Computed values

Ra2ZnSeO6 in Fm-3m by PET-MAD-S 1.6 (machine-learned potential) (remark: doubtful: the cell is unstable against strain in DFT) => polycrystalline longitudinal sound velocity 5.146 km/s, speed of sound (shear waves, polycrystal) 2.857 km/s, θ<sub>D</sub> from the mean sound velocity 402.1 K
Mg2Sc6CO in Fm-3m by SevenNet-0 (machine-learned potential) => polycrystalline longitudinal sound velocity 6.847 km/s, speed of sound (shear waves, polycrystal) 3.137 km/s, θ<sub>D</sub> from the mean sound velocity 398.7 K
CdHgZn<sub>2</sub>Se<sub>3</sub>Te in P1 by DFT (PBEsol) => polycrystalline longitudinal sound velocity 3.583 km/s, speed of sound (shear waves, polycrystal) 1.783 km/s, θ<sub>D</sub> from the mean sound velocity 199.8 K
Ag<sub>2</sub>In<sub>2</sub>Se<sub>3</sub>S in Pm by DFT (PBEsol) => polycrystalline longitudinal sound velocity 3.515 km/s, speed of sound (shear waves, polycrystal) 1.504 km/s, θ<sub>D</sub> from the mean sound velocity 169.5 K
BaSe3 in P4/mbm by rev-vdW-DF2 => polycrystalline longitudinal sound velocity 3.797 km/s, speed of sound (shear waves, polycrystal) 2.196 km/s, θ<sub>D</sub> from the mean sound velocity 239.6 K
Fr2AgInCl6 in No. 225 by DFT (PBEsol) => polycrystalline longitudinal sound velocity 3.048 km/s, speed of sound (shear waves, polycrystal) 1.516 km/s, θ<sub>D</sub> from the mean sound velocity 166.1 K
Sr<sub>3</sub>Be<sub>3</sub>SbAs<sub>2</sub>H<sub>3</sub> in R3 by HISS+SOC => polycrystalline longitudinal sound velocity 5.242 km/s, speed of sound (shear waves, polycrystal) 3.277 km/s, θ<sub>D</sub> from the mean sound velocity 417.1 K
TiTaNb<sub>2</sub> in Fm-3m by PET-OMAD-S (machine-learned potential) => polycrystalline longitudinal sound velocity 4.063 km/s, speed of sound (shear waves, polycrystal) 1.383 km/s, θ<sub>D</sub> from the mean sound velocity 181.3 K